First-principles data

## Co₄Pt₅ intermetallic [I4/mmm], (301) surface, Co₄Pt₅-terminated, with Co₄Pt₅ beneath
r2SCAN results
moment within spheres of topmost atoms (Pt): 0.33 μB
moment within spheres of topmost atoms (Co): 2.23 μB

## Sr2Fe2OSe2F2 [I4/mmm], (101) surface, ending in half a plane of Fe over Se
r2SCAN results
moment within spheres of topmost atoms (Fe): 2.91 μB

## D019 MoCo3 [P63/mmc], (10-11) surface, ending in 2 Co over MoCo
r2SCAN results
moment within spheres of topmost atoms (Co): 1.83 μB

## MnFeB₂ (manganese iron boride) [P2₁/m], (012) surface, terminated by 2 B, with MnFe beneath
r2SCAN results
moment within spheres of topmost atoms (Fe): 2.29 μB
moment within spheres of topmost atoms (Mn): 2.88 μB

## RbNiBr₃ (rubidium nickel bromide) [P6₃/mmc], (10-10) surface, RbBr-terminated, with 2 Br beneath
r²SCAN+U+rVV10 results
moment within spheres of topmost atoms (Ni): 1.63 μB

## MnSn5Se6 [C2/m], (001) surface, ending in half a plane of Sn over Se
r²SCAN+rVV10 results
moment within spheres of topmost atoms (Mn): 4.36 μB

## Cs₃Yb(SO₄)₃(010) slab [Cc], terminated by Cs (out of CsO), with O (out of CsO) and Cs beneath
r2SCAN results
moment within spheres of topmost atoms (Yb): 0.93 μB

## Mn₂GeO₄(111) slab [Pbam], terminated by 2 O, with MnO beneath
r²SCAN+U results
moment within spheres of topmost atoms (Mn): 4.00 μB

## C₂₀H₂₈N₄NiO₁₄(1-10) slab [P-1], H-terminated, with H₂N (out of CH₄ON), 2 C (out of C₄H), C₂H (out of C₄H), CH₂O (out of CH₄ON), HO and N beneath
r²SCAN+rVV10 results
moment within spheres of topmost atoms (Ni): 1.67 μB

## GeMoO₄(110) slab [I4₁md], terminated by a half layer of O, with a half layer of O and GeMo beneath
r2SCAN results
moment within spheres of topmost atoms (Mo): 0.40 μB

## C15 GdRh₂(100) slab, terminated by a half layer of Gd, with 2 Rh beneath
r2SCAN results
moment within spheres of topmost atoms (Gd): 7.11 μB

## CuAl2-type FeGe₂(100) slab, Ge-terminated, with Fe beneath
r2SCAN results
moment within spheres of topmost atoms (Fe): 1.98 μB